Computed values

HSE06-D3(BJ) on r2SCAN+rVV10 geometries predicts that a bilayer of α-In2Se3-type In2S3 (fourfold side up) on α-In2Se3-type In2S3 (fourfold side down) midway between AbBcA BaCcB and AbBcA CbAaC stacking (biaxial strain of +2%, stacking sequence read from the bottom up, capital letters denote anions) (remark: not checked against measurements; sensitive to the layer spacing, which this method didn't relax) has a relative energy ΔE (reference: AbBcA BaCcB stacking) of 35.95 meV per unit cell.
HSE06-D3(BJ) on r2SCAN+rVV10 geometries predicts that a bilayer of α-In2Se3-type In2Te3 (fourfold side up) on α-In2Se3-type In2Te3 (fourfold side down) midway between AbBcA BaCcB and AbBcA CbAaC stacking (sites labeled bottom to top, uppercase for anions and lowercase for cations) (remark: not checked against measurements; a layer's own planes slip at some shifts, so it may keep its form only by symmetry; sensitive to the layer spacing, which this method didn't relax) has a relative energy ΔE (reference: AbBcA BaCcB stacking) of 46.42 meV per unit cell.